{"compound": "CH2 adsorbed on Ru(0001) precovered with 1.3 hfac per nm²", "system": "1.59 nm² cell, hfac: hexafluoroacetylacetonate", "method": "r2SCAN+rVV10//rev-vdW-DF2", "remark": "the same calculation in rev-vdW-DF2 missed its lab check on clean surfaces; the clean surface's cell may differ in width", "adsorption energy difference from the bare surface (positive if weaker) [eV]": -0.03}
{"compound": "IrCl3 adsorbed on Ir(111) precovered with 7.8 CH3 per nm²", "system": "1.03 nm² cell", "method": "r2SCAN+rVV10//rev-vdW-DF2", "remark": "the same calculation in rev-vdW-DF2 missed its lab check on clean surfaces; it may split as it lands", "adsorption energy difference from the bare surface (positive if weaker) [eV]": 2.15}